* (C2N4Cl2)(Cl2) (space group P-1): r2SCAN+D4 volume 19 Å³ per atom
* YCuBeSi2 (yttrium copper beryllium silicide) (space group I-4m2): PBE compression modulus 112 GPa
* Ba2ScIrO6 (barium scandium iridium oxide) (space group Fm-3m): r²SCAN volume 14 Å³ per atom
* CrOF (space group Cmcm): r2SCAN+rVV10 maximum magnetic moment on an individual atom 2.42 μ_B, magnetization 0.98 T, energy of the lowest non-ferromagnetic order relative to the ferromagnetic state 0.0 meV per magnetic atom
* Cs3As7 (cesium arsenide) (space group P-1), ISPIN = 1: r2SCAN+rVV10 calculated density 4.17 g cm⁻³, cohesive energy Ec 2.87 eV per atom
* KCu3O2 (space group C2/c): r²SCAN volume 20 Å³ per atom
* szomolnokite (FeSO4·H2O): PBEsol maximum magnetic moment on an individual atom 3.31 μ_B, magnetization 0.00 T, energy of the lowest non-ferromagnetic order relative to the ferromagnetic state -31 meV per magnetic atom
* Sb3O6TeCl (space group Cm): r2SCAN+D3 calculated density 4.19 g cm⁻³, formation energy with respect to competing phases 69 meV/atom